DFT results

| Formula | Symmetry | Theory | Interband contribution to ε_2 at 0.5 eV | Interband contribution to ε_2 at 0.75 eV | Interband contribution to ε_2 at 1 eV | Interband contribution to ε_2 at 1.25 eV | Interband contribution to ε_2 at 1.5 eV | Interband contribution to ε_2 at 2 eV |
|---|---|---|---|---|---|---|---|---|
| YPd₂CuAl₄ intermetallic | R-3m | DFT (r2SCAN) | 36 | 38 | 30 | 26 | 21 | 12 |